Calculated properties

We ran PBE+D3(BJ) on CsK3Cl4 (R-3m) (-0.8% uniaxial strain along [11-20]) and found that its electron effective mass m* is 0.44 m_e.
When ScInO3 (C2/m) (on the lattice of GaInO3) is calculated with vdW-DF-cx, the electron effective mass m* is 0.42 m_e.